Within r²SCAN+rVV10, NaHg₂O₂I [P6₂22] is found to have a shear modulus of 12 GPa and a Young's modulus of 34 GPa. RaAg₂S₂ [I4₁/amd] was studied in DFT (r2SCAN), where its shear modulus equals 12 GPa and its Young's modulus equals 32 GPa. Nb₆Pd₇ [R3̄m] was studied in DFT (r2SCAN), where its shear modulus equals 75 GPa and its Young's modulus equals 199 GPa. Within DFT (r2SCAN), HfZr₂Se₆ [P3̄m1] is found to have a shear modulus of 18 GPa and a Young's modulus of 44 GPa. Within DFT (r2SCAN), CoPdGe₂ [Pmc2₁] is found to have a shear modulus of 76 GPa and a Young's modulus of 193 GPa. Within DFT (r2SCAN), SrMg₉Ag₃ [C2/m] is found to have a shear modulus of 20 GPa and a Young's modulus of 53 GPa. Within DFT (r2SCAN), perovskite NdCu3Mn4O12 [Im-3] is found to have a shear modulus of 115 GPa and a Young's modulus of 295 GPa. Dy₅Cd [Cmmm] was studied in DFT (r2SCAN), where its shear modulus equals 24 GPa and its Young's modulus equals 62 GPa. Within DFT (r2SCAN), Ca₂(O₂)F₂ [Cmce] is found to have a shear modulus of 33 GPa and a Young's modulus of 89 GPa. Y6Se3S2 [R-3m] was studied in DFT (r2SCAN), where its shear modulus equals 40 GPa and its Young's modulus equals 102 GPa. Nb₃Co₂Si [Fd3̄m] was studied in DFT (r2SCAN), where its shear modulus equals 61 GPa and its Young's modulus equals 166 GPa. Hf₅Sn₄ [P6₃/mcm] was studied in DFT (r2SCAN), where its shear modulus equals 70 GPa and its Young's modulus equals 175 GPa.